Computed values

Within HISS, O vacancy with added S near the amorphous HfO2/amorphous InGa3Zn2O8 interface (0.2 Å into the amorphous HfO2 from interface 1) (remark: one site in one model; includes a wider rearrangement of the stack; a lower structure may be missing; the passivant doesn't stay bonded at the defect; an unsure charge correction; not checked against measurements) is found to have a passivation energy ΔE_pass relative to solid orthorhombic S8 (negative = exothermic), EF at midgap of amorphous InGa3Zn2O8 of -4.61 eV and an energy change on passivating with H2S and liberating H2 (negative if exothermic), EF at mid-gap of amorphous InGa3Zn2O8 of -4.11 eV.
an O vacancy with added S near the interface of HfO2/SiO2 on Si(001) (0.1 Å into the amorphous SiO2 from interface 1, the upper (001) face of Si against SiO2) was studied in DFT-HSE06 (remark: one site in one model; includes a wider rearrangement of the stack; not checked against measurements), where its passivation reaction energy (negative if exothermic) exchanging atoms with orthorhombic S8 (Fermi level at mid-gap of Si) equals -0.86 eV and its ΔEr of passivation by H2S releasing H2 (ΔEr < 0 exothermic), EF = midgap of Si equals -0.44 eV.
Within DFT-HSE06, a V_N–S complex near the Si3N4/polar GaN interface (1.4 Å into the GaN from interface 1, the Ga face, (0001), of GaN against Si3N4) (remark: one site in one model; not checked against measurements) is found to have a passivation reaction energy (negative if exothermic) exchanging atoms with orthorhombic S8 (Fermi level at mid-gap of GaN) of -1.75 eV and a passivation reaction energy (negative if exothermic) from H2S, releasing H2 (Fermi level at mid-gap of GaN) of -1.33 eV.
Within DFT-HSE06, O vacancy with added S near the amorphous HfO2/amorphous InGaZnO4 interface (0.0 Å into the amorphous HfO2 from interface 1) (remark: one site in one model; includes a wider rearrangement of the stack; a lower structure may be missing; the defect moves or rebonds away from this site; not checked against measurements) is found to have a passivation energy ΔE_pass relative to solid orthorhombic S8 (negative = exothermic), EF at midgap of amorphous InGaZnO4 of -3.54 eV and an energy change on passivating with H2S and liberating H2 (negative if exothermic), EF at mid-gap of amorphous InGaZnO4 of -3.11 eV.